Computed values

According to GGA-PBE, ErPdSn (P-62m) has a crystallographic density Dx of 10.04 g/cc, a formation energy with respect to competing phases of -98 meV per atom and an electronic density of states at the Fermi level N(EF) of 0.41 per eV per atom.
At the r²SCAN level, CuPt11O16 (P-42m) shows a crystallographic density Dx of 11.84 g/cc, a formation energy with respect to competing phases of 22 meV per atom, a cohesive energy (E_coh) of 4.57 eV atom⁻¹ and an electronic density of states at the Fermi level N(EF) of 0.57 per eV per atom.
At the r²SCAN+U level, V3Li5Te7O30 (P1) shows a crystallographic density Dx of 4.84 g/cc and a formation energy with respect to competing phases of 30 meV per atom.
According to GGA-PBE, Zr2MnNaF11 (C2/m) has a crystallographic density Dx of 3.41 g/cc, a formation energy with respect to competing phases of -12 meV per atom and a cohesive energy (E_coh) of 5.38 eV atom⁻¹.
According to r²SCAN, CuAgF3 (Imma) has a crystallographic density Dx of 6.25 g/cc, a cohesive energy (E_coh) of 3.43 eV atom⁻¹ and an electronic density of states at the Fermi level N(EF) of 0.214 per eV per atom.
According to r²SCAN, Mo2V4Ge3C3 (P-6m2) has a crystallographic density Dx of 7.41 g/cc, a formation energy with respect to competing phases of 105 meV per atom, a cohesive energy (E_coh) of 5.71 eV atom⁻¹ and an electronic density of states at the Fermi level N(EF) of 0.55 per eV per atom.
At the r²SCAN+rVV10 level, IrSCl3 (C2) shows a crystallographic density Dx of 4.51 g/cc, a formation energy with respect to competing phases of 11 meV per atom and a cohesive energy (E_coh) of 3.55 eV atom⁻¹.
At the r²SCAN+rVV10 level, MnSrO2 (P3121) shows a crystallographic density Dx of 4.86 g/cc and a cohesive energy (E_coh) of 5.26 eV atom⁻¹.
At the r²SCAN+U level, double perovskite OsFeSr2O6 shows a crystallographic density Dx of 7.05 g/cc and a formation energy with respect to competing phases of -72 meV per atom.
At the r²SCAN+U level, Fe3SmBa2O8 (P4/mmm) shows a crystallographic density Dx of 6.47 g/cc and a formation energy with respect to competing phases of -12 meV per atom.
At the r²SCAN level, BaMgBeP2 (P3m1) shows a crystallographic density Dx of 3.45 g/cc, a formation energy with respect to competing phases of 159 meV per atom and a cohesive energy (E_coh) of 3.70 eV atom⁻¹.
At the GGA-PBE level, Pb5S2I6 (C2/m) shows a crystallographic density Dx of 6.09 g/cc, a formation energy with respect to competing phases of 23 meV per atom and a cohesive energy (E_coh) of 2.82 eV atom⁻¹. Experiment gives it a density of 6.743 g/cm³ (monoclinic, calculated from measured lattice parameters, X-ray diffraction).
According to r²SCAN+U, CrMgSiO4 (Imma) has a crystallographic density Dx of 4.02 g/cc and a formation energy with respect to competing phases of 136 meV per atom.
According to GGA-PBE, LaIr2P2 (C2) has a crystallographic density Dx of 10.29 g/cc, a formation energy with respect to competing phases of 9 meV per atom, a cohesive energy (E_coh) of 6.20 eV atom⁻¹ and an electronic density of states at the Fermi level N(EF) of 0.37 per eV per atom.
According to GGA-PBE, thortveitite-type Mn2P2O7 (C2/m) has a crystallographic density Dx of 3.63 g/cc and a cohesive energy (E_coh) of 5.28 eV atom⁻¹. When it is measured, the density is 3.71 g/cm³ (monoclinic, 298 K).
According to r²SCAN, In4Y3Eu (I4/mmm) has a crystallographic density Dx of 6.68 g/cc, a formation energy with respect to competing phases of 10 meV per atom, a cohesive energy (E_coh) of 3.62 eV atom⁻¹ and an electronic density of states at the Fermi level N(EF) of 0.52 per eV per atom.